ordered In0.5Ga0.5S (space group P-3m1, #164), two-dimensional (2D) nanosheet, layer number N = 1 by LDA -> computed energy gap 1.85 eV